* amorphous GeO2 network, reaction Ge-O + NH3 → Ge-NH2 + H-O of one molecule with one Ge-O bond, at one 1.76 Å bond picked as typical, with the attacked Ge bonded to O at 1.74, O at 1.75, O at 1.76 and O at 1.77 Å, and the leaving O to 2 Ge at an angle of 126° to the bond, at the transition state: r²SCAN+rVV10 (remark: a learned potential made the glass; other bonds change too; the highest of 2 saddles; the attacked bond doesn't fully break; a higher saddle may lie on the way) distance from the attacked Ge to the leaving O 1.80 Å, distance from the attacked Ge to the molecule's N 3.57 Å, distance from the molecule's N to the transferred H 2.54 Å, distance from the leaving O to the transferred H 0.99 Å